Calculated properties

Formula  Space group  Method  Average distance from the Si site to its 10 nearest neighbors [angstrom]
Nb₃Si₅As  C2  DFT-r2SCAN  2.711